Calculated properties

VNi12Sb3 (P4/mmm, tetragonal), substitutional Al on the Ni site (site 5 of 5), with 8.33% aluminum / N12 / density of electronic states g(E) within roughly 0.4 eV on either side of the Fermi level: 0.776 states/eV per atom
Mg2Si (Pnma, orthorhombic), (0 1 0) slab, 4.2 Å thick film / HSE06 hybrid DFT / ionization potential: 3.39 eV
MAX-phase Nb2GaC, (11-20) slab, 4.7 Å thick film / HSE06 hybrid DFT / electron work function: 3.61 eV
NaBrF2 (P63/mmc, hexagonal), substitutional Cl on the Br site, 1 of 8 replaced / HSE06 hybrid DFT / theoretical max. energy gap near EF: 3.144 eV / theoretical energy gap between occupied and unoccupied states: 3.144 eV
BaPdO3 (P63mc, hexagonal), (11-20) slab, 11.3 Å thick film / HISS / ionization potential: 6.66 eV
mazorite (Ba3P2O8), substitutional Sc on the Ba site (6-fold site), with 16.7% scandium / HSE06 hybrid DFT (remark: doubtful: the cells may differ in a second way, such as a distortion that only some of them made, so their differences needn't come from the stated change) / theoretical max. energy gap near EF: 4.662 eV / theoretical energy gap between occupied and unoccupied states: 2.291 eV / maximum local spin moment: 0.692 μB
ScSbSeTe2 (C2/m, monoclinic), 2D sheet, 2L / r2SCAN+D3(BJ) / EA: 4.22 eV
Ag4Zn5, (100) surface slab, ~8 Å thick ({110} of the parent cubic lattice), outermost Ag replaced by Cu / r2SCAN meta-GGA / density of electronic states g(E) within roughly 0.2 eV on either side of the Fermi level: 0.293 states/eV per atom